Computed values

Crystal & Space group & Case & Theory & Result \\
\hline
Co$_2$Ni$_3$Al$_5$ intermetallic & No. 123 & neutral vacancy on the Ni sublattice (site 2 of 2), 40-atom cell & HSE06 & density of states within about 0.4 eV of the Fermi energy 0.267 states/eV per atom \\
VRh$_7$ intermetallic & No. 225 & - & WC & density of states within about 0.4 eV of the Fermi energy 1.104 states/eV per atom \\
Ba$_2$PdAg$_3$Sb$_4$ (barium palladium silver antimonide) & No. 115 & Cd atom occupying an Ag lattice site (4-fold site), 1 in 12 & PBEsol & density of states within about 0.4 eV of the Fermi energy 0.391 states/eV per atom \\
Ca$_3$Cu$_8$Ga$_3$ intermetallic & No. 2 & - & HSE06 & density of states within about 0.4 eV of the Fermi energy 0.331 states/eV per atom \\
anti-NiAs-type NbN & - & - & PBEsol & density of states within about 0.4 eV of the Fermi energy 0.216 states/eV per atom \\
Hg1 In4 Se1 Te2 & No. 10 & Ga atom occupying a Hg lattice site, 1 in 4 & LDA & density of states within about 0.4 eV of the Fermi energy 0.349 states/eV per atom \\
SrZn$_2$AlSi (strontium zinc aluminum silicide) & No. 5 & - & vdW-DF2 & density of states within about 0.4 eV of the Fermi energy 0.237 states/eV per atom \\
Y2IrIn & P4/mmm & Zn substituting for In, 1 in 8 & PBEsol & density of states within about 0.4 eV of the Fermi energy 0.577 states/eV per atom \\
Sr$_2$CaPt$_4$Ga$_3$ intermetallic & No. 115 & - & r2SCAN & density of states within about 0.4 eV of the Fermi energy 0.464 states/eV per atom \\
Ti$_3$Ag$_2$ intermetallic & No. 139 & neutral Ti-on-Ag antisite defect, 25-atom cell & r2SCAN+D3(BJ) & density of states within about 0.4 eV of the Fermi energy 1.102 states/eV per atom \\
YAg$_4$Al$_8$ intermetallic & No. 12 & neutral vacancy on the Ag sublattice, 26-atom cell & SCAN & density of states within about 0.4 eV of the Fermi energy 0.298 states/eV per atom \\
IrCo9 & P-6m2 & Pd substituting for Co (site 1 of 5), 11.1% Pd & PBEsol & density of states within about 0.4 eV of the Fermi energy 1.061 states/eV per atom; near-E$_F$ spin polarization -34.18 %; total spin magnetic moment of the cell 13.28 μB; largest local spin magnetic moment μ$_{spin}$ 1.791 μB \\